Computed values

compound & space group & case & method & result & observed \\
\hline
CuRb$_{4}$O$_{4}$ & C2/m, no. 12 & - & r2SCAN & largest atomic moment 0.23 μB; magnetisation 0.06 T; lead of parallel spins over the best other order 0.0 meV per magnetic atom & - \\
LuK$_{3}$I$_{6}$ & C2, no. 5 & - & r2SCAN+rVV10 & formation energy -1.59 eV/atom & - \\
CuRe3Te4Br2 & P-1 & - & HSE06 & calculated least direct gap 1.60 eV & - \\
Pb$_{2}$Na$_{2}$Se$_{3}$ & C2/c, no. 15 & - & r2SCAN+rVV10 & volume 29.7 Å³/atom & - \\
calcium carbonate & R3m, no. 160 & - & r2SCAN & density 2.93 g/cm³; energy above competing phases 55 meV/atom; cohesive energy 6.02 eV/atom & CaCO3 (R-3c): cohesive energy = 5.916 eV per atom; CaCO3 (hexagonal): density = 2.71 g/cm³ (single crystal) \\
potassium uranate & I4/mmm, no. 139 & - & r2SCAN & density 5.08 g/cm³; energy above competing phases -65 meV/atom; cohesive energy 5.50 eV/atom & - \\
Pt$_{4}$Ba$_{2}$Si & R3m, no. 160 & - & r2SCAN & energy above competing phases -23 meV/atom & - \\
AuK$_{5}$Sb$_{2}$ & R$\bar{3}$m, no. 166 & - & r2SCAN+rVV10 & density 3.69 g/cm³; energy above competing phases -18 meV/atom; cohesive energy 2.34 eV/atom & - \\
lithium chromium titanate & Imma, no. 74 & element: Li & r2SCAN+U & energy above rivals once emptied of Li 219 meV per atom & - \\
Ni$_{6}$FeY$_{2}$ & R$\bar{3}$m, no. 166 & - & r2SCAN & density 7.65 g/cm³; energy above competing phases 20 meV/atom; cohesive energy 4.83 eV/atom; states at Fermi level 0.56 per eV per atom & - \\
ZnIr & R$\bar{3}$m, no. 166 & - & r2SCAN & density 15.44 g/cm³; cohesive energy 4.50 eV/atom; states at Fermi level 0.36 per eV per atom & - \\
FrCsSe2 & Imm2 & - & the RPA on the volume (on PBEsol's orbitals) & volume by the RPA 48.88 Å³ per atom & - \\